| Crystal | Symmetry | Case | Method | Remark | Result |
|---|---|---|---|---|---|
| AlCoCuTi | Pmm2 | (110)-oriented surface, 6.5 Å thick | DFT (r2SCAN) | - | electronic DOS in a window of about ±0.2 eV centered on the Fermi energy 0.836 states/eV per atom |
| PtNi2 | Immm | - | DFT (r2SCAN) | - | electronic DOS in a window of about ±0.2 eV centered on the Fermi energy 1.119 states/eV per atom; mean magnitude of the group velocity on the Fermi surface 3.288 10⁵ m/s; spin polarisation of the electronic states near the Fermi level -74.29 %; largest single-site spin moment (m_max) 0.885 μ_B |
| Ge3PbSi2 | Imm2 | (010)-oriented surface, 6.1 Å thick | DFT-PBEsol | - | electronic DOS in a window of about ±0.2 eV centered on the Fermi energy 0.265 states/eV per atom |
| Nb3Sn | Pm-3m | (111) surface, 9.6 Å film | PBE+rVV10L | doubtful: the k-mesh, or the interpolation on it, may be too coarse | electronic DOS in a window of about ±0.2 eV centered on the Fermi energy 1.075 states/eV per atom |
| AlGaSb2 | Cm | - | WC | - | electronic DOS in a window of about ±0.2 eV centered on the Fermi energy 0.401 states/eV per atom |
| Na2Au | I4/mcm | (100) surface, 11.1 Å film | DFT-PBE | doubtful | electronic DOS in a window of about ±0.2 eV centered on the Fermi energy 0.357 states/eV per atom |
| vanadium aluminium carbide MAX phase | - | (11-20)-oriented surface, 7.2 Å thick | DFT-PBEsol | - | electronic DOS in a window of about ±0.2 eV centered on the Fermi energy 0.740 states/eV per atom |
| GaHfRh | P-62m | - | DFT-PBE | - | electronic DOS in a window of about ±0.2 eV centered on the Fermi energy 0.611 states/eV per atom |
| Mo2N | R-3m | - | rVV10 | - | electronic DOS in a window of about ±0.2 eV centered on the Fermi energy 0.568 states/eV per atom; mean magnitude of the group velocity on the Fermi surface 4.049 10⁵ m/s |
| GeIr | - | (001)-oriented slab, t ≈ 9 Å, outermost Ge atoms replaced with Pb | DFT (LDA) | - | electronic DOS in a window of about ±0.2 eV centered on the Fermi energy 0.586 states/eV per atom |
| InAlNSb | R3m | - | DFT-PBE | - | electronic DOS in a window of about ±0.2 eV centered on the Fermi energy 0.246 states/eV per atom |
| CGeSi2 | R3m | (11-20)-oriented surface, 10.0 Å thick | DFT (LDA) | - | electronic DOS in a window of about ±0.2 eV centered on the Fermi energy 0.319 states/eV per atom |
| Al4Li5 | P-3m1 | (10-10)-oriented surface, 15.4 Å thick | DFT-PBE | - | electronic DOS in a window of about ±0.2 eV centered on the Fermi energy 0.268 states/eV per atom |
| In | I4/mmm | - | DFT-PBEsol | - | electronic DOS in a window of about ±0.2 eV centered on the Fermi energy 0.425 states/eV per atom; mean magnitude of the group velocity on the Fermi surface 15.51 10⁵ m/s |
| Si2TiZr | - | (010)-oriented slab, roughly 14 angstroms thick, using the ordered phase's crystallographic axes, outermost zirconium atoms replaced by tantalum | DFT-PBEsol | - | electronic DOS in a window of about ±0.2 eV centered on the Fermi energy 0.569 states/eV per atom |
| CrFeTe2 | P-3m1 | - | DFT (LDA) | - | electronic DOS in a window of about ±0.2 eV centered on the Fermi energy 0.530 states/eV per atom; mean magnitude of the group velocity on the Fermi surface 3.650 10⁵ m/s; spin polarisation of the electronic states near the Fermi level 57.60 %; largest single-site spin moment (m_max) 3.135 μ_B |